Calculated properties

When cubic In4Sb3P (P-43m) is calculated with DFT (PBEsol), the energy of formation is -0.07 eV/atom. When tetragonal In2AlAs2Sb (I-4m2) is calculated with PET-MAD-S 1.6 (machine-learned potential), the energy of formation is -0.36 eV/atom. We ran DFT (PBE) on rhombohedral Pb3CdS4 (R-3m) (remark: doubtful: it includes the strain energy of another functional's geometry) and found that its energy of formation is -0.52 eV/atom. When tetragonal MgSb2 (I4/mcm) is calculated with r2SCAN meta-GGA, the energy of formation is -0.02 eV/atom.